First-principles data

According to r2SCAN meta-GGA, tetragonal Zr2LaNaO6 (space group No. 123) (pressurized to 12 GPa) has a mean electron mass of 0.59 m_e.